formula, symmetry, functional, states at the Fermi level per eV per atom of its element (Bi 6s), states at the Fermi level per eV per atom of its element (Bi 6p), states at the Fermi level per eV per atom of its element (Zn 3d), states at the Fermi level per eV per atom of its element (O 2p)
Bi2ZnO6, P42/mnm, DFT-r2SCAN, 0.001, 0.001, 0.049, 0.045